Calculated properties

With r2SCAN+rVV10, we obtain for a freestanding ZrO2 membrane with (101) faces and 8 cation layers, derived from the polar oIII polymorph (Pca2_1) (polar axis along c, 3 NH3 adsorbed on each surface per 37 Å² cell) (remark: not checked against measurements; it may have no barrier to the lower form; only metastable) a mean metal–ligand bond distance ⟨d⟩ in metal layer 1 numbered from the positive polar face of 2.143 Å, a mean metal–ligand bond distance ⟨d⟩ in metal layer 2 numbered from the positive polar face of 2.120 Å, a mean metal–ligand bond distance ⟨d⟩ in metal layer 3 numbered from the positive polar face of 2.128 Å, a mean metal–ligand bond distance ⟨d⟩ in metal layer 4 numbered from the positive polar face of 2.123 Å, a mean metal–ligand bond distance ⟨d⟩ in metal layer 5 numbered from the positive polar face of 2.135 Å and a mean metal–ligand bond distance ⟨d⟩ in metal layer 6 numbered from the positive polar face of 2.139 Å.